Relaxed structures from a DFT study of interstitial Ar in InAl3P4 (P-43m)

They can include metastable forms and reference structures, such as a clean host or a free molecule. Learned potentials proposed many of the starting structures, and made any amorphous part.

A periodic cell (Al18ArIn6P24, charge +2), relaxed in HSE06 with forces of up to 0.10 eV/Å left:
49
Lattice="-5.5794 -5.5794 5.5794 -5.5794 5.5794 5.5794 -5.5794 0 -11.1589" pbc="T T T"
Al -8.34 -0.053 -8.37
P -6.968 1.369 -7.06
Al -8.401 -2.677 -5.575
In -5.535 -0.07 -5.554
Al -8.395 2.411 -5.58
P -9.885 -3.873 -4.154
P -7.008 -1.467 -4.097
P -12.628 -1.348 -3.962
P -9.734 1.345 -4.03
Al -2.712 -0.08 -2.775
Al -11.089 2.907 -2.846
Al -11.197 -2.651 -2.67
Al -8.298 -0.043 -2.73
Al -4.938 2.275 -2.214
P -7.095 -4.189 -1.557
P -12.643 1.722 -1.564
P -4.126 -1.442 -1.451
P -9.605 4.123 -1.462
P -9.67 -1.439 -1.356
P -6.959 1.417 -1.374
P -15.133 -1.145 -1.278
In -11.241 0.167 -0.263
Al -8.308 -2.817 0.01
In -5.54 -0.059 0.121
Al -8.306 2.767 0.073
P -13.626 -0.982 0.413
P -9.59 -4.225 1.447
P -9.767 1.4 1.436
P -7.046 -1.477 1.497
P -4.062 1.466 1.532
P -6.912 4.076 1.532
Ar -11.792 -1.44 2.359
Al -14.261 0.154 2.634
Al -5.596 -2.774 2.82
Al -8.348 0.007 2.793
Al -11.154 2.769 2.808
Al -5.499 2.735 2.901
P -7.124 -4.051 4.117
P -4.156 -1.415 4.119
P -7.022 1.459 4.169
P -9.51 -1.428 4.34
In -5.705 -5.413 5.613
In -11.201 0.008 5.564
In -5.617 -0.045 5.614
Al -8.377 2.816 5.565
Al -8.247 -2.749 5.77
P -9.777 1.529 6.98
P -7.016 4.144 6.983
Al -8.374 0.227 8.324

A periodic cell (Al18ArIn6P24, charge +1, net moment 1 μB), relaxed in HSE06:
49
Lattice="-5.5794 -5.5794 5.5794 -5.5794 5.5794 5.5794 -5.5794 0 -11.1589" pbc="T T T"
Al -8.342 0.003 -8.341
P -7.019 1.473 -6.997
Al -8.519 2.768 -5.709
Al -8.402 -2.728 -5.579
In -11.147 0.031 -5.549
In -5.584 -0.017 -5.547
P -9.877 -3.923 -4.142
P -7.033 -1.467 -4.109
P -9.675 1.48 -4.09
P -12.577 -1.333 -3.992
Al -11.148 2.894 -2.862
Al -2.695 -0.084 -2.777
Al -8.326 -0.004 -2.778
Al -11.197 -2.665 -2.682
Al -4.926 2.223 -2.145
P -12.67 1.647 -1.581
P -7.049 -4.149 -1.477
P -4.118 -1.46 -1.463
P -9.684 4.156 -1.476
P -9.672 -1.417 -1.376
P -6.977 1.381 -1.363
In -11.203 0.197 -0.2
Al -8.324 -2.792 0.038
Al -8.385 2.773 -0.001
In -5.546 -0.108 0.111
P -13.424 -0.739 0.684
P -1.455 -1.395 1.41
P -7.029 4.068 1.416
P -9.595 -4.226 1.476
P -7.04 -1.492 1.531
P -9.737 1.415 1.462
P -4.09 1.433 1.484
Ar -11.634 -1.56 2.402
Al -14.175 0.208 2.736
Al -5.621 2.742 2.739
Al -5.574 -2.794 2.842
Al -8.352 -0.017 2.829
Al -11.162 2.782 2.796
P -4.228 4.139 4.006
P -7.054 -4.112 4.147
P -4.139 -1.411 4.133
P -7.044 1.458 4.143
P -9.464 -1.476 4.392
In -5.568 -5.55 5.556
In -11.162 -0.014 5.596
Al -8.369 2.811 5.58
Al -8.184 -2.803 5.794
P -9.743 1.503 7.012
Al -8.433 0.087 8.372

A periodic cell (Al18ArIn6P24), relaxed in HSE06 with forces of up to 0.17 eV/Å left:
49
Lattice="-5.5794 -5.5794 5.5794 -5.5794 5.5794 5.5794 -5.5794 0 -11.1589" pbc="T T T"
P -7.071 1.47 -7.033
Al -8.468 -2.697 -5.635
In -5.587 0.055 -5.585
Al -8.384 2.785 -5.563
In -11.186 0.02 -5.548
P -9.828 -4.126 -4.127
P -7.044 -1.338 -4.113
P -9.731 1.479 -4.113
Al -11.232 -2.798 -2.815
Al -2.783 0.027 -2.79
Al -8.359 0.072 -2.794
Al -11.203 2.786 -2.799
Al -5.598 2.784 -2.779
Al -5.523 -2.698 -2.69
P -9.589 -1.575 -1.578
P -12.617 1.432 -1.5
P -15.283 -1.442 -1.441
P -4.08 -1.391 -1.39
P -7.037 1.479 -1.42
P -9.765 4.065 -1.389
P -7.038 -4.125 -1.336
In -11.005 -0.162 -0.151
In -5.597 0.023 0.034
In -0.052 -0.01 -0.026
Al -8.355 -2.796 0.063
Al -8.353 2.786 0.051
P -12.608 -1.505 1.447
Ar -12.561 1.401 1.402
P -9.716 -4.112 1.478
P -7.047 -1.429 1.484
P -1.479 -1.437 1.466
P -9.656 1.432 1.46
P -4.142 1.49 1.463
P -7.033 4.128 1.493
Al -5.605 -2.783 2.781
Al -8.361 0.022 2.821
Al -2.806 0.034 2.773
Al -5.584 2.803 2.826
Al -14.049 -0.061 2.886
P -7.054 -4.1 4.119
P -9.722 -1.443 4.123
P -4.188 -1.389 4.081
P -7.043 1.474 4.157
Al -8.397 -2.775 5.569
In -11.149 -0.015 5.627
Al -8.372 2.792 5.616
P -7.076 -1.444 7.025
P -9.717 1.466 7.053
Al -8.386 0.012 8.36

A periodic cell (Al18ArIn6P24, charge +2), relaxed in DD-RSH-CAM with forces of up to 0.11 eV/Å left:
49
Lattice="-5.5794 -5.5794 5.5794 -5.5794 5.5794 5.5794 -5.5794 0 -11.1589" pbc="T T T"
Al -8.339 -0.054 -8.371
P -6.97 1.371 -7.063
Al -8.401 -2.677 -5.574
In -5.535 -0.072 -5.556
Al -8.395 2.409 -5.579
P -9.884 -3.869 -4.152
P -7.011 -1.469 -4.094
P -12.631 -1.349 -3.958
P -9.732 1.345 -4.027
Al -2.713 -0.08 -2.776
Al -11.087 2.906 -2.845
Al -11.196 -2.649 -2.668
Al -8.297 -0.044 -2.728
Al -4.937 2.278 -2.218
P -7.097 -4.188 -1.56
P -12.644 1.723 -1.564
P -4.125 -1.442 -1.453
P -9.599 4.12 -1.465
P -9.667 -1.441 -1.355
P -6.96 1.424 -1.38
P -15.131 -1.149 -1.282
In -11.242 0.164 -0.258
Al -8.306 -2.818 0.01
In -5.543 -0.057 0.12
Al -8.304 2.766 0.075
P -13.631 -0.984 0.415
P -9.588 -4.225 1.445
P -9.766 1.401 1.438
P -7.048 -1.479 1.5
P -4.06 1.469 1.533
P -6.913 4.074 1.535
Ar -11.792 -1.437 2.356
Al -14.262 0.154 2.634
Al -5.596 -2.774 2.821
Al -8.348 0.007 2.793
Al -11.154 2.769 2.808
Al -5.5 2.734 2.903
P -7.128 -4.049 4.114
P -4.153 -1.418 4.116
P -7.025 1.459 4.169
P -9.508 -1.428 4.338
In -5.705 -5.414 5.612
In -11.203 0.008 5.563
In -5.617 -0.046 5.615
Al -8.378 2.817 5.565
Al -8.247 -2.747 5.77
P -9.776 1.531 6.981
P -7.017 4.141 6.985
Al -8.374 0.227 8.325

A periodic cell (Al18ArIn6P24, charge +1, net moment 1 μB), relaxed in DD-RSH-CAM:
49
Lattice="-5.5794 -5.5794 5.5794 -5.5794 5.5794 5.5794 -5.5794 0 -11.1589" pbc="T T T"
Al -8.343 0.003 -8.342
P -7.021 1.474 -6.999
Al -8.519 2.766 -5.708
Al -8.401 -2.728 -5.578
In -11.147 0.031 -5.549
In -5.585 -0.018 -5.548
P -9.875 -3.919 -4.138
P -7.035 -1.469 -4.106
P -9.672 1.481 -4.086
P -12.579 -1.334 -3.988
Al -11.148 2.893 -2.862
Al -2.696 -0.083 -2.778
Al -8.325 -0.005 -2.777
Al -11.197 -2.663 -2.68
Al -4.925 2.227 -2.148
P -12.672 1.647 -1.581
P -7.052 -4.148 -1.478
P -4.117 -1.46 -1.466
P -9.681 4.153 -1.479
P -9.668 -1.42 -1.376
P -6.979 1.387 -1.368
In -11.204 0.194 -0.197
Al -8.322 -2.791 0.038
Al -8.385 2.772 -0.001
In -5.548 -0.107 0.11
P -13.433 -0.74 0.685
P -1.457 -1.397 1.412
P -7.031 4.066 1.418
P -9.594 -4.224 1.475
P -7.042 -1.494 1.534
P -9.736 1.417 1.465
P -4.088 1.435 1.484
Ar -11.633 -1.557 2.4
Al -14.175 0.208 2.737
Al -5.622 2.741 2.738
Al -5.575 -2.795 2.843
Al -8.352 -0.017 2.83
Al -11.162 2.781 2.796
P -4.225 4.135 4.003
P -7.056 -4.111 4.147
P -4.136 -1.414 4.13
P -7.046 1.46 4.143
P -9.461 -1.476 4.391
In -5.566 -5.55 5.556
In -11.163 -0.014 5.596
Al -8.369 2.812 5.579
Al -8.184 -2.802 5.794
P -9.742 1.505 7.013
Al -8.434 0.087 8.373

A periodic cell (Al18ArIn6P24), relaxed in DD-RSH-CAM with forces of up to 0.17 eV/Å left:
49
Lattice="-5.5794 -5.5794 5.5794 -5.5794 5.5794 5.5794 -5.5794 0 -11.1589" pbc="T T T"
P -7.074 1.472 -7.034
Al -8.466 -2.698 -5.634
In -5.587 0.054 -5.585
Al -8.384 2.786 -5.562
In -11.186 0.019 -5.548
P -9.826 -4.124 -4.125
P -7.047 -1.34 -4.111
P -9.729 1.482 -4.111
Al -11.233 -2.798 -2.815
Al -2.783 0.027 -2.79
Al -8.36 0.073 -2.793
Al -11.204 2.786 -2.798
Al -5.599 2.784 -2.78
Al -5.524 -2.7 -2.692
P -9.586 -1.578 -1.582
P -12.618 1.433 -1.5
P -15.279 -1.445 -1.444
P -4.078 -1.394 -1.393
P -7.039 1.481 -1.421
P -9.762 4.062 -1.392
P -7.04 -4.122 -1.338
In -11.004 -0.162 -0.151
In -5.598 0.023 0.034
In -0.051 -0.01 -0.026
Al -8.355 -2.795 0.064
Al -8.353 2.786 0.051
P -12.609 -1.505 1.448
Ar -12.558 1.398 1.399
P -9.714 -4.11 1.481
P -7.049 -1.43 1.487
P -1.48 -1.438 1.468
P -9.656 1.434 1.461
P -4.141 1.492 1.464
P -7.035 4.127 1.495
Al -5.605 -2.783 2.782
Al -8.361 0.023 2.821
Al -2.807 0.035 2.773
Al -5.584 2.803 2.826
Al -14.049 -0.06 2.885
P -7.056 -4.098 4.118
P -9.72 -1.445 4.119
P -4.185 -1.392 4.079
P -7.045 1.476 4.156
Al -8.397 -2.775 5.569
In -11.149 -0.015 5.626
Al -8.372 2.792 5.617
P -7.079 -1.446 7.027
P -9.716 1.468 7.055
Al -8.385 0.013 8.36
